Simulation summary

| compound | case | functional | remark | result |
|---|---|---|---|---|
| nickel-doped HfO2 in the polar Pca2_1 phase, Ni on 3.12% of cation sites with compensating V_O on 1.56% of O sites | stress-free, one quasi-random Hf31NiO63 cell, uniform polarization reversal with the polar and spacer layers swapping roles | DFT (PBEsol) | not checked against measurements; another path to the same state is lower | polarization reversal barrier 96.8 meV per formula unit |
| Sc-doped wurtzite AlN with Sc on 16.7% of cation sites | stress-free, one quasi-random Al40Sc8N48 cell, lowest unconstrained path found for polarization reversal in 48 formula units | HSE06 on r2SCAN+rVV10 geometries | not checked against measurements | polarization reversal barrier 73.7 meV per formula unit |
| polar orthorhombic (Pca21) ZrO2 with Lu on 12.5% of the cation sites and Nb on 12.5% of the cation sites | stress-free, one quasi-random Zr24Lu4Nb4O64 cell, uniform polarization reversal with oxygen crossing the cation planes, through Pbcm | DFT (PBEsol) | not checked against measurements | polarization reversal barrier 126.4 meV per formula unit; ΔE between final and initial polarization states, E_final − E_initial, with dopants kept on their original sites 0.0 meV per formula unit; spontaneous polarisation along c, taken as half the switched charge 66.1 μC/cm² |
| Ga-doped wurtzite Al0.75Sc0.25N with Ga on 16.7% of cation sites | (0001) film at -1% biaxial strain, one quasi-random Al28Sc12Ga8N48 cell, lowest unconstrained path found for polarization reversal in 48 formula units | r2SCAN meta-GGA | not checked against measurements | polarization reversal barrier 84.3 meV per formula unit |
| polar orthorhombic (Pca21) HfO2 with Pb on 3.12% of the cation sites and compensating vacancies on 1.56% of the O sites | stress-free, one quasi-random Hf31PbO63 cell, lowest unconstrained path found for polarization reversal in 32 formula units | DFT (PBEsol) | not checked against measurements | polarization reversal barrier 56.0 meV per formula unit |
| polar orthorhombic (Pca21) HfO2 | (111) film at -1% biaxial strain, lowest unconstrained path found for polarization reversal in 32 formula units | DFT-LDA | not checked against measurements | polarization reversal barrier 41.7 meV per formula unit |
| O-deficient orthorhombic Pca2_1 HfO2 with uncompensated vacancies on 6.25% of the O sites | stress-free, Hf32O60 cell, lowest unconstrained path found for polarization reversal in 32 formula units | DFT (PBEsol) | not checked against measurements; may be too low; a path that begins at a vacancy wasn't tried | polarization reversal barrier 47.9 meV per formula unit |
| lanthanum-doped ZrO2 in the polar Pca2_1 phase, La on 6.25% of cation sites with compensating V_O on 1.56% of O sites | stress-free, one quasi-random Zr30La2O63 cell, uniform polarization reversal with oxygen crossing the cation planes, through Pbcm | HSE06 on r2SCAN+rVV10 geometries | not checked against measurements | polarization reversal barrier 152.6 meV per formula unit |
| bismuth-doped ZrO2 in the polar Pca2_1 phase, Bi on 6.25% of cation sites with compensating V_O on 1.56% of O sites | stress-free, one quasi-random Zr30Bi2O63 cell, lowest unconstrained path found for polarization reversal in 32 formula units | DFT (PBEsol) | not checked against measurements | polarization reversal barrier 32.7 meV per formula unit |
| Hf0.5Zr0.5O2 in the polar orthorhombic Pca2_1 structure with W replacing 12.5% of the cations and 6.25% of the cation sites left empty for charge compensation | stress-free, one quasi-random Zr14Hf12W4O64 cell, uniform polarization reversal through the tetragonal structure | DFT (PBEsol) | not checked against measurements; the polar phase is strongly distorted; the tetragonal structure is distorted | polarization reversal barrier 62.1 meV per formula unit; ΔE between final and initial polarization states, E_final − E_initial, with dopants kept on their original sites 22.0 meV per formula unit; spontaneous polarisation along c, taken as half the switched charge 38.4 μC/cm² |
| barium-doped HfO2 in the polar Pca2_1 phase, Ba on 3.12% of cation sites with compensating V_O on 1.56% of O sites | (111) film at +2% biaxial strain, one quasi-random Hf31BaO63 cell, lowest unconstrained path found for polarization reversal in 32 formula units | DFT (PBEsol) | not checked against measurements | polarization reversal barrier 27.6 meV per formula unit |
| polar orthorhombic (Pca21) ZrO2 with Ge on 6.25% of the cation sites | (111) film at -1% biaxial strain, one quasi-random Zr30Ge2O64 cell, lowest unconstrained path found for polarization reversal in 32 formula units | HSE06 on r2SCAN+rVV10 geometries | not checked against measurements; the path passes a structure below both polar states | polarization reversal barrier 0.6 meV per formula unit |